Formula  Symmetry  Functional  Result  lab value
AlSb  P63mc  r²SCAN+rVV10  density ρ 4.23 g/cm³; energy relative to the most stable decomposition products -236 meV/atom; cohesive energy E$_{c}$ 3.51 eV per atom  AlSb (F-43m): density = 4.26 g/cm³ (300 K), cohesive energy = 160 kcal/mol, or 3.47 eV per atom
trigonal Ni$_{11}$O$_{12}$ (nickel oxide)  P-3m1, no. 164  r²SCAN+U  density ρ 6.44 g/cm³; energy relative to the most stable decomposition products 45 meV/atom; total density of states (TDOS) at E$_{F}$ 0.08 per eV per atom  -
CaB$_{2}$O$_{4}$-I  -  r2SCAN  density ρ 2.72 g/cm³; energy relative to the most stable decomposition products 17 meV/atom; cohesive energy E$_{c}$ 6.58 eV per atom  density = 2.7 g/cm³ (orthorhombic)
orthorhombic Ta-Ga-Al compound Ta$_{3}$GaAl  Cmmm, no. 65  r²SCAN+rVV10  density ρ 12.90 g/cm³; energy relative to the most stable decomposition products 15 meV/atom; cohesive energy E$_{c}$ 6.63 eV per atom; total density of states (TDOS) at E$_{F}$ 0.28 per eV per atom  -
tetragonal GaCu$_{2}$BSe$_{4}$  I-4, no. 82  r2SCAN  density ρ 5.64 g/cm³; energy relative to the most stable decomposition products 37 meV/atom; cohesive energy E$_{c}$ 3.73 eV per atom  -
cubic Ho$_{3}$S$_{4}$ (holmium sulfide)  I-43d, no. 220  r2SCAN  density ρ 7.35 g/cm³; energy relative to the most stable decomposition products 119 meV/atom; total density of states (TDOS) at E$_{F}$ 0.60 per eV per atom  -
tetragonal Nb$_{2}$TaHO$_{3}$  P4/mmm, no. 123  r2SCAN  density ρ 9.10 g/cm³; energy relative to the most stable decomposition products 68 meV/atom; cohesive energy E$_{c}$ 6.42 eV per atom; total density of states (TDOS) at E$_{F}$ 0.38 per eV per atom  -
triclinic Sr$_{4}$Bi$_{3}$PaO$_{12}$ (strontium bismuth protactinium oxide)  P-1, no. 2  r2SCAN  density ρ 7.34 g/cm³; energy relative to the most stable decomposition products 14 meV/atom; cohesive energy E$_{c}$ 5.21 eV per atom  -
orthorhombic Sr$_{4}$Ti$_{4}$O$_{11}$ (strontium titanium oxide)  Amm2, no. 38  r2SCAN  density ρ 4.97 g/cm³; energy relative to the most stable decomposition products 35 meV/atom; cohesive energy E$_{c}$ 6.33 eV per atom; total density of states (TDOS) at E$_{F}$ 0.22 per eV per atom  -
orthorhombic CsCo$_{2}$As$_{2}$ (cesium cobalt arsenide)  Amm2, no. 38  r2SCAN  density ρ 5.85 g/cm³; energy relative to the most stable decomposition products 65 meV/atom; cohesive energy E$_{c}$ 3.48 eV per atom; total density of states (TDOS) at E$_{F}$ 0.36 per eV per atom  -
rhombohedral Mg$_{14}$GeO$_{13}$  R-3m, no. 166  r2SCAN  density ρ 3.72 g/cm³; energy relative to the most stable decomposition products 38 meV/atom; cohesive energy E$_{c}$ 5.05 eV per atom; total density of states (TDOS) at E$_{F}$ 0.02 per eV per atom  -
tetragonal In$_{2}$CdSiTe$_{4}$  I-42m, no. 121  r2SCAN  density ρ 5.73 g/cm³; energy relative to the most stable decomposition products 185 meV/atom; cohesive energy E$_{c}$ 2.72 eV per atom  -
orthorhombic CaSn$_{2}$O$_{4}$ (calcium tin oxide)  Imma, no. 74  r²SCAN+rVV10  density ρ 5.35 g/cm³; energy relative to the most stable decomposition products 132 meV/atom; cohesive energy E$_{c}$ 5.06 eV per atom  -
orthorhombic Hf-Rh-Ir compound Hf$_{2}$RhIr  Cmcm, no. 63  r2SCAN  density ρ 15.30 g/cm³; energy relative to the most stable decomposition products -24 meV/atom; cohesive energy E$_{c}$ 7.39 eV per atom; total density of states (TDOS) at E$_{F}$ 0.33 per eV per atom  -
monoclinic K$_{4}$CuIn$_{5}$Se$_{10}$ (potassium copper indium selenide)  Cc, no. 9  r²SCAN+rVV10  density ρ 4.68 g/cm³; energy relative to the most stable decomposition products 40 meV/atom; cohesive energy E$_{c}$ 3.36 eV per atom  -
SnMo6S8  R-3  r2SCAN  density ρ 5.57 g/cm³; energy relative to the most stable decomposition products 29 meV/atom; cohesive energy E$_{c}$ 4.80 eV per atom; total density of states (TDOS) at E$_{F}$ 0.70 per eV per atom  -
monoclinic Al$_{2}$Cu$_{2}$LaSr$_{3}$O$_{10}$  P2$_{1}$, no. 4  r2SCAN  density ρ 5.23 g/cm³; energy relative to the most stable decomposition products 31 meV/atom; cohesive energy E$_{c}$ 5.61 eV per atom; total density of states (TDOS) at E$_{F}$ 0.12 per eV per atom  -
TlBiP2Se6  P21  r2SCAN  density ρ 5.63 g/cm³; energy relative to the most stable decomposition products -16 meV/atom; cohesive energy E$_{c}$ 2.94 eV per atom  -
orthorhombic Ga$_{4}$Se$_{3}$ (gallium selenide)  Pnnm, no. 58  vdW-DF-cx  density ρ 5.50 g/cm³; energy relative to the most stable decomposition products 44 meV/atom  -
rhombohedral ZnSrOS  R3m, no. 160  rev-vdW-DF2  density ρ 4.29 g/cm³  -
orthorhombic Fe$_{2}$NiSi$_{6}$ (iron nickel silicide)  Immm, no. 71  r2SCAN  density ρ 4.90 g/cm³; cohesive energy E$_{c}$ 4.89 eV per atom; total density of states (TDOS) at E$_{F}$ 0.471 per eV per atom  -
monoclinic Be$_{2}$Ge$_{5}$N$_{8}$  P2$_{1}$/m, no. 11  PBEsol  density ρ 5.21 g/cm³; energy relative to the most stable decomposition products 64 meV/atom  -
rhombohedral YHfN$_{2}$ (yttrium hafnium nitride)  R-3m, no. 166  r2SCAN  density ρ 9.52 g/cm³; energy relative to the most stable decomposition products -17 meV/atom; cohesive energy E$_{c}$ 6.99 eV per atom; total density of states (TDOS) at E$_{F}$ 0.21 per eV per atom  -
Ni2BeSi2  P-3m1  r2SCAN  density ρ 5.41 g/cm³; cohesive energy E$_{c}$ 4.96 eV per atom; total density of states (TDOS) at E$_{F}$ 0.21 per eV per atom  -